DFT results

compound	space group	functional	elastic shear modulus [GPa]	Young's modulus of elasticity [GPa]	expt.
BaEuFe$_{2}$O$_{5}$	P4/mmm	DFT (r2SCAN)	72	183	-
monoclinic InO$_{4}$V	C2/m	DFT (r2SCAN)	41	113	-
LaY2BiTa2O12	P2/c	DFT (r2SCAN)	63	166	-
Ti15C8	Cm	DFT (r2SCAN)	94	236	-
B$_{4}$TaZr	P6/mmm	DFT (r2SCAN)	230	541	-
Al$_{5}$La$_{5}$MoO$_{18}$Sr	P4mm	DFT (r2SCAN)	126	314	-
Al$_{13}$O$_{21}$Ti$_{3}$	P-3	DFT (r2SCAN)	140	350	-
LaNaO$_{2}$	I4$_{1}$/amd	DFT (r2SCAN)	36	94	-
O$_{2}$Si	I-43m	DFT (r2SCAN)	24	51	O2Si (amorphous, vitreous): shear modulus = 31 GPa (298 K), Young's modulus = 73 GPa (298 K)
AlB$_{4}$Fe$_{8}$Mn$_{4}$	P-4m2	DFT (r2SCAN)	102	257	-
GaN$_{2}$Ti$_{5}$Zn$_{2}$	P-6m2	DFT (r2SCAN)	89	221	-
double perovskite InO$_{6}$SbSr$_{2}$	-	DFT (r2SCAN)	76	195	-
Ti2PtBe2	P4/mbm	DFT (r2SCAN)	116	283	-
Hf$_{3}$O$_{8}$Pd	Pnc2	DFT (r2SCAN)	71	186	-
MgTaOs2	Fm-3m	DFT (r2SCAN)	109	284	-
B$_{5}$CoTa$_{3}$	R32	DFT (r2SCAN)	212	516	-